Q: What does r²SCAN give for an ordered alloy with As on 1 of 16 Si sites in Si (space group Fd-3m) (neutral Si15As cell of symmetry F-43m, in shear on (111) along [11-2], other stresses relaxed)?
A: The distance between the Si-Si neighbours that the load stretches most (at 0% shear strain) is 2.343 Å, the distance between the Si-Si neighbours that the load stretches most (at 1.4% shear strain) is 2.344 Å, the distance between the Si-Si neighbours that the load stretches most (at 3.5% shear strain) is 2.346 Å, the distance between the Si-Si neighbours that the load stretches most (at 7% shear strain) is 2.352 Å, the distance between the Si-Si neighbours that the load stretches most (at 10.5% shear strain) is 2.359 Å and the distance between the Si-Si neighbours that the load stretches most (at 14% shear strain) is 2.367 Å.